Computed values

## In8SeSTe6 (space group Cmm2), +1.5% uniaxial strain along [010]
HSE06 results
calculated min. direct gap: 0.435 eV

## K4BeP2 (space group R-3m)
PBE results
remark: doubtful
orientationally averaged electronic relative permittivity ε<sub>r</sub>,∞: 4.354
orientationally averaged refractive index in the long-wavelength limit: 2.087

## YVSe4 (space group P3m1), on the lattice of BiVSe4
PBE+D3(BJ) results
average nearest-neighbor distance: 2.670 Å
mean Y-site bond distance (CN = 6): 2.789 Å

## monoclinic Sr<sub>3</sub>Hf<sub>3</sub>Al<sub>16</sub> (space group C2/m), biaxially strained by -3% in the (001) plane, cell otherwise fixed
PBE results
average nearest-neighbor distance: 2.673 Å
d<sub>min</sub>(Al–first shell): 2.482 Å
distance from aluminum to the furthest atom in its first coordination sphere: 3.302 Å

## Zn5Se2Te3 (space group R3m)
PBEsol results
hole effective mass (harmonic mean over directions): 0.167 mₑ

## ordered AlTe0.25Se0.25S0.5 (space group P3m1, trigonal)
PBE+D3(BJ) results
crystal density: 3.235 g/cm3
average nearest-neighbor distance: 2.440 Å
a-axis lattice constant: 3.726 Å
cell length c: 16.17 Å
mean Al-site bond distance (CN = 4): 2.474 Å

## monoclinic TaHfC<sub>2</sub> (space group C2/m)
r2SCAN results
remark: doubtful: it includes the strain energy of another functional's geometry
formation energy per atom: -0.96 eV/atom

## GeGa2Te4 (space group I-4m2)
PW91 results
electronic density of states near the Fermi level (within about 0.2 eV): 0.534 states/eV per atom

## CsLiCrO4 (space group F-43m)
r2SCAN results
electron effective mass: 3.68 mₑ

## orthorhombic NbTi<sub>3</sub>O<sub>8</sub> (space group C222)
SevenNet-l3i5 (machine-learned potential) results
volume: 12.2 Å³ per atom

## Ni2SSe (space group P3m1)
PBEsol results
volume: 16.6 Å³ per atom

## tetragonal FePtNi<sub>6</sub> (space group P4/mmm)
PBEsol results
formation energy per atom: -0.06 eV/atom

## rhombohedral MgSO (space group R3m), -0.8% biaxial strain parallel to (0001)
r²SCAN+rVV10 results
volume: 14.2 Å³ per atom

## rhombohedral BaSc<sub>2</sub>HfO<sub>6</sub> (space group R32)
PBE+U+D3(BJ)-ATM results
wavenumber of the lowest-lying optical phonon at the Brillouin zone centre (negative if imaginary): -204.8 1/cm

## orthorhombic SrCo<sub>4</sub>CrO<sub>7</sub> (space group Cmc2<sub>1</sub>)
PBE+U results
highest spin moment of any atom: 2.920 μB

## In3GaAs3Sb (space group Pm)
PBEsol results
formation energy per atom: -0.15 eV/atom

## hexagonal ordered W<sub>0.5</sub>Mo<sub>0.5</sub>S<sub>2</sub> (space group P-6m2), -1% uniaxial strain parallel to [1-100]
GFN1-xTB (tight binding) results
remark: doubtful: it relaxed to a cell whose proportions differ from the given one's by over 8%
E(ε) − E(0): 0.918 meV per atom
stress along the uniaxial loading direction (positive for tension): -1.717 GPa

## Pb2STe (space group Pm)
PBE results
crystal density: 7.180 g/cm3
average nearest-neighbor distance: 2.912 Å
a-axis lattice constant: 4.617 Å
b: 4.432 Å
cell length c: 6.492 Å
cell angle beta (conventional cell): 91.65 °

## PbSi3C4 (space group P3m1)
PET-OMat-S+D3(BJ) (machine-learned potential) results
remark: without LO-TO splitting
highest phonon wavenumber at q = 0 (without LO–TO splitting): 902 1/cm

## tetragonal ordered Hf<sub>0.75</sub>Ti<sub>0.25</sub>S<sub>2</sub> (space group I-42m), 9 GPa
GLLB-SC results
calculated bandgap: 1.31 eV

## monoclinic MgCd<sub>2</sub>HgTe<sub>4</sub> (space group Cm)
PBE results
calculated min. direct gap: 0.577 eV

## tetragonal HfH<sub>2</sub>
r2SCAN results
wavenumber of the lowest-lying optical phonon at the Brillouin zone centre (negative if imaginary): 1019 1/cm

## orthorhombic Sn<sub>4</sub>C<sub>3</sub>Ge (space group Amm2)
PBE+D3(BJ) results
electronic density of states near the Fermi level (within about 0.2 eV): 0.086 states/eV per atom

## orthorhombic ordered Hf<sub>0.5</sub>Ti<sub>0.5</sub>Si<sub>2</sub> (space group Amm2)
PET-OMat-S (machine-learned potential) results
polycrystalline shear modulus in the Voigt-Reuss-Hill approximation: 88.23 GPa
isotropic Young's modulus in the Voigt–Reuss–Hill (VRH) scheme: 215.1 GPa